Computed values

MS-PBEl run on Al2InNAs2 (space group Cm, #8) finished: D(E) averaged from about 0.2 eV below to about 0.2 eV above EF = 0.054 states/eV per atom